In3PAs2 [Pm], Pm order with 44% unlike pairs; HSE06; volume per atom: 27.5 Å³/atom
SnVHfS6 [P3m1], spin-paired calculation; rev-vdW-DF2; volume per atom: 20.7 Å³/atom
Co2Ni12CuAg [Cmmm]; GGA-PBEsol; density of states within about 0.4 eV of the Fermi energy: 1.382 states/eV per atom; spin polarization near the Fermi level: -64.26 %; highest spin magnetic moment among all atomic sites: 1.740 μ_B
TaFeSr2O6 [P4/mmm]; LDA (remark: doubtful: it includes the strain energy of another functional's geometry); formation energy: -3.09 eV/atom
P3Cl14Br [I4/m]; r²SCAN; formation energy: -0.74 eV/atom
AlIn3GaN5 [R3m]; HISS; calculated minimum direct band gap: 1.866 eV
Cu7Rh3 [Cm]; GGA-PBEsol; unit-cell parameter a: 15.53 Å; unit cell dimension b: 2.609 Å; c: 6.168 Å; density: 10.31 g/cm³; ⟨dNN⟩: 2.522 Å; β (conventional cell): 103.8 deg
BiScO2 [R-3m], lattice fixed to that of LuBiO2; r²SCAN; density of states within about 0.2 eV of the Fermi energy: 0.108 states/eV per atom
FeScO3 [R-3c]; SCAN+rVV10; volume per atom: 10.6 Å³/atom
Ag3Mg [Pmmn]; GGA-PBEsol; formation energy: -0.17 eV/atom
Sc5Ge3 [P63/mcm], under biaxial strain of -1.5% in the (0001) plane; r²SCAN+SOC; volume per atom: 19.7 Å³/atom
η-UO3, +5.4% shear deformation between [100] and [010]; LDA+U; strain energy: 11.68 meV atom⁻¹; shearing stress (τ): 5.109 GPa
AgIrW2 [Pmm2], at a pressure of 4 GPa; HSE06; density of states within about 0.2 eV of the Fermi energy: 0.479 states/eV per atom; mean Fermi velocity ⟨vF⟩: 5.423 10⁵ m/s
CH3N3O2Se [P-1]; HSE06+D3(BJ); CBM effective mass: 3.23 m_e
Cu2Ni3Co3Nb4 [Pm]; TASK; density of states within about 0.4 eV of the Fermi energy: 1.139 states/eV per atom
Bi2Sb2STe5 [R3m], uniaxial strain ∥ [11-20]: +2%; PET-OMat-S+D3(BJ) (machine-learned potential); volume per atom: 31.6 Å³/atom